DFT results

Ag4MnCl7 (space group P1) was studied in r2SCAN+U, where its Ag 4d projected DOS at the Fermi level (states/eV per Ag atom) equals 0.62, its Mn 3d projected DOS at the Fermi level (states/eV per Mn atom) equals 0.23 and its Cl 3p projected DOS at the Fermi level (states/eV per Cl atom) equals 0.46. Within r2SCAN meta-GGA, HfZrPd (space group P4/nmm) is found to have a principal component of the electric field gradient at the hafnium site of 9.49 ×10²¹ V/m², an asymmetry parameter of the electric field gradient at Hf of 0.00, a Hf quadrupolar coupling magnitude of 774 MHz, a highest Hf NQR frequency of 166 MHz, a principal component of the electric field gradient at the zirconium site of 2.99 ×10²¹ V/m² and an asymmetry parameter of the electric field gradient at Zr of 0.00. Y4InSnC2 (space group P-6m2) was studied in r2SCAN meta-GGA, where its shortest Y–C distance equals 2.48 Å, its shortest Y–Sn distance equals 3.35 Å and its shortest Y–In distance equals 3.41 Å. Within r2SCAN+rVV10, Y3BiTe2 (space group Immm) is found to have a C11 of 107 GPa, a C12 of 16.7 GPa, a C13 of 72.1 GPa, a C22 of 165 GPa, a C23 of 15.9 GPa and a C33 of 107 GPa. Within r2SCAN meta-GGA, NaTaS3 (space group C2/c) is found to have a heat of formation of -1.2 eV per atom. LaPdPt2 (space group P4/mmm) was studied in r2SCAN meta-GGA, where its occupation n_5d per Pt atom equals 9.0 and its barycentre of the filled part of the Pt 5d band referenced to the Fermi energy equals -2.68 eV. Within r2SCAN meta-GGA, K5AlW6O22 (space group C2) is found to have an electron DOS mass mde of 3.0 m_0, an effective density of states in the conduction band at 300 K of 1.3e+20 per cm³, an energy offset of the second conduction band from the first of 0.05 eV, an effective mass of holes of 34 m_0, a hole DOS effective mass of 11 m_0 and a hole effective density of states (Nv) at 300 K of 9.6e+20 per cm³. Within r2SCAN meta-GGA, CuAu4Zn3 (space group I4/mmm) is found to have a R(450 nm) of 54 %, a R(550 nm) of 69 %, a R(633 nm) of 87 % and a R(650 nm) of 89 %. Hf3CBi2 (space group Immm) was studied in r2SCAN+rVV10, where its DOS at the Fermi level equals 0.49 per eV per atom. Within r2SCAN meta-GGA, Ni3Sb (space group Pmmn) is found to have an ε″ (interband, 0.5 eV) of 40, an ε″ (interband, 0.75 eV) of 29, an ε″ (interband, 1 eV) of 24, an ε″ (interband, 1.25 eV) of 22, an ε″ (interband, 1.5 eV) of 20 and an ε″ (interband, 2 eV) of 13. C7H6BrN5 (space group P-1) was studied in r2SCAN+rVV10, where its E_above_hull equals 347 meV atom⁻¹, its cohesive energy Ec equals 4.83 eV per atom and its density ρ equals 1.91 g/cm3. Within r2SCAN meta-GGA, Zr2Ta (space group C2/m) is found to have a R(450 nm) of 52 %, a R(550 nm) of 55 %, a R(633 nm) of 58 % and a R(650 nm) of 59 %. Within r2SCAN+rVV10, Ge(SO4)2 (germanium(IV) sulfate) (space group C2/c) is found to have an avg. Bader charge (Ge) of 2.59 e, an avg. Bader charge (S) of 4.00 e and an avg. Bader charge (O) of -1.32 e. Within r2SCAN meta-GGA, the 155Gd Mössbauer effect in GdMnTeO6 (space group C2/c) is found to have an isomer shift δ at the Gd site referred to a source embedded in SmPd3 of 0.55 mm/s, a Gd Mössbauer quadrupole coupling constant e²qQ of -5.27 mm/s, a principal component of the electric field gradient at the gadolinium site of -12.0 ×10²¹ V/m² and an asymmetry parameter of the electric field gradient at Gd of 0.26. Mg2ZnGa9 (space group P4/mmm) was studied in r2SCAN meta-GGA, where its (ρλ)_max (worst transport axis) equals 9.92 ×10⁻¹⁶ Ω m². NbMnB2 (space group Pnma) was studied in r2SCAN meta-GGA, where its bare plasma frequency ωpl equals 2.35 eV, its square root of the mean-square Fermi velocity equals 2.48 ×10⁵ m/s, its resistivity–mean free path product (ρλ) equals 23.5 ×10⁻¹⁶ Ω m², its plasma frequency along the direction where it is lowest equals 1.99 eV, its maximum plasma frequency equals 2.55 eV and its electrical resistivity times electron mean free path (ρ·λ) for transport along the best axis equals 19.8 ×10⁻¹⁶ Ω m².